Calculated properties

According to r²SCAN, the (100) surface of Co3Si (Pmmn) (7.9 Å film) has a total magnetic moment per atom of 1.2 μB/atom.
According to AM05, the (1 0 0) tetragonal RhCo₂ surface (No. 129) (film thickness 3.9 Å) has a total magnetic moment per atom of 1.3 μB/atom.
According to PBEsol+SOC, tetragonal Hf₂CrIr (No. 123) has a total magnetic moment per atom of 0.2 μB/atom.
At the LDA level, the (0001) surface of Co2Si3 (P-3m1) (13.9 Å film) shows a total magnetic moment per atom of 0.1 μB/atom.
At the r²SCAN level, the (0 1 0) orthorhombic TiVO₄ surface (No. 26) (film thickness 8.7 Å) shows a total magnetic moment per atom of 0.2 μB/atom.
At the optB88-vdW level, orthorhombic WRh₂Co (No. 40) shows a total magnetic moment per atom of 0.1 μB/atom.
According to r²SCAN, rhombohedral CoCu₆Al (No. 166) has a total magnetic moment per atom of 0.2 μB/atom.
According to PBEsol, the (1 0 0) tetragonal U₂Fe₂Sn surface (No. 127) (film thickness 7.2 Å) has a total magnetic moment per atom of 0.3 μB/atom.
At the HLE17 level, monoclinic Rb₂Cu₂Mn₂Te₃S (No. 5) (remark: not the ground state) shows a total magnetic moment per atom of 1.0 μB/atom.
At the r²SCAN level, orthorhombic TiMoAl₄ (No. 74) shows a total magnetic moment per atom of 0.1 μB/atom.
At the r²SCAN level, cubic MnFe₁₁Ir₄ (No. 221) shows a total magnetic moment per atom of 2.4 μB/atom.
According to r²SCAN, a (110) film of CrRh4 (about 13 Å thick ({210} on the underlying cubic axes), with Ir for the outermost Rh) (remark: doubtful) has a total magnetic moment per atom of 0.3 μB/atom.